Simulation summary

hexagonal Nb4Ga3 in #191 by HSE → average DOS within approximately ±0.2 eV of the Fermi level 0.471 states/eV per atom